* SrMg2Se3 (Immm): DFT-PBEsol lowest optical-branch frequency at the BZ center (negative for an imaginary mode) 27.15 cm⁻¹, average high-frequency dielectric constant 6.447, n∞ (orientational average) 2.539
* ordered Ga0.75Al0.25As (Cm), fixed Ga3AlP4 cell: DFT-PBEsol lowest optical-branch frequency at the BZ center (negative for an imaginary mode) 23.32 cm⁻¹
* AlCuRu2 (Fm-3m): DFT-PBEsol lowest optical-branch frequency at the BZ center (negative for an imaginary mode) 156.7 cm⁻¹
* Ag2CuTa4 (Cmmm): DFT (r2SCAN) lowest optical-branch frequency at the BZ center (negative for an imaginary mode) 68.45 cm⁻¹
* alpha-krypton difluoride (I4/mmm), pressure: 8 GPa: HSE06+D3 lowest optical-branch frequency at the BZ center (negative for an imaginary mode) 217.6 cm⁻¹
* NbTaSr2O7 (Cm), -1.5% (001) biaxial strain: DFT-PBEsol lowest optical-branch frequency at the BZ center (negative for an imaginary mode) 70.95 cm⁻¹, average high-frequency dielectric constant 3.409, n∞ (orientational average) 1.846
* PCl2Br (P1): r²SCAN+D3(BJ) lowest optical-branch frequency at the BZ center (negative for an imaginary mode) 50.58 cm⁻¹
* Ga4CdP4Se (R3m): PET-OMat-S+D3(BJ) (machine-learned potential) lowest optical-branch frequency at the BZ center (negative for an imaginary mode) 15.28 cm⁻¹
* Y4MgSe7 (Cm), uniaxially strained by +1% along [010]: DFT-PBEsol lowest optical-branch frequency at the BZ center (negative for an imaginary mode) 42.33 cm⁻¹
* AlYCl6 (C2): r²SCAN+D3(BJ) lowest optical-branch frequency at the BZ center (negative for an imaginary mode) 48.11 cm⁻¹
* ScCuSiTe4 (I-4): DFT (LDA) lowest optical-branch frequency at the BZ center (negative for an imaginary mode) 37.54 cm⁻¹
* InNa3P2 (Ibam): MACE-MPA-0 (machine-learned potential) lowest optical-branch frequency at the BZ center (negative for an imaginary mode) -35.41 cm⁻¹
* ScLaO2 (R-3m), pressure: 12 GPa: DFT (r2SCAN) lowest optical-branch frequency at the BZ center (negative for an imaginary mode) 135.7 cm⁻¹
* Pb2CuAs3 (Cc), +1.5% (010) biaxial strain: PET-MAD-S 1.6 (machine-learned potential) lowest optical-branch frequency at the BZ center (negative for an imaginary mode) 37.04 cm⁻¹
* platinum digermanide (Fm-3m): hybrid DFT (HSE06) lowest optical-branch frequency at the BZ center (negative for an imaginary mode) 166.9 cm⁻¹
* BiZnCa (I4/mmm): DFT (r2SCAN) lowest optical-branch frequency at the BZ center (negative for an imaginary mode) -60.80 cm⁻¹
* wurtzite beryllium sulfide, -1% (0001) biaxial strain: DFT (r2SCAN) lowest optical-branch frequency at the BZ center (negative for an imaginary mode) 165.5 cm⁻¹, lattice thermal conductivity (κxx + κyy + κzz)/3 at 300 K 138.4 W/(m K), in-plane (⊥ c) lattice thermal conductivity at 300 K 141.9 W/(m K), c-axis κ_lat at 300 K 131.5 W/(m K), average κL at 300 K (isotopically pure) 149.1 W/(m K)
* silicon monotelluride (Cmc2_1): optB88-vdW lowest optical-branch frequency at the BZ center (negative for an imaginary mode) 55.97 cm⁻¹
* CdCa2O3 (Immm): DFT-PBEsol lowest optical-branch frequency at the BZ center (negative for an imaginary mode) 117.0 cm⁻¹, average high-frequency dielectric constant 4.528, n∞ (orientational average) 2.128
* In3Sc2Ca (P4/mmm): DFT-PBEsol lowest optical-branch frequency at the BZ center (negative for an imaginary mode) 73.74 cm⁻¹
* Ta3Nb3Ir2 (R32): DFT-PBEsol lowest optical-branch frequency at the BZ center (negative for an imaginary mode) 103.0 cm⁻¹, phonon-limited basal-plane resistivity at 300 K 33.22 μΩ cm, phonon-limited electrical resistivity ρc at 300 K 33.26 μΩ cm, λep 0.466, electron mean free path (EMFP) at 300 K 5.260 nm
* Zn2Cd4SeS3Te2 (C2), -1.5% (001) biaxial strain: hybrid DFT (HSE06) lowest optical-branch frequency at the BZ center (negative for an imaginary mode) 38.21 cm⁻¹
* PtRhIrTi (Pmmm), uniaxially strained by +3% along [100]: DFT-PBEsol lowest optical-branch frequency at the BZ center (negative for an imaginary mode) 126.3 cm⁻¹
* TiLi4S4 (I-42m): DFT-PBEsol lowest optical-branch frequency at the BZ center (negative for an imaginary mode) 109.2 cm⁻¹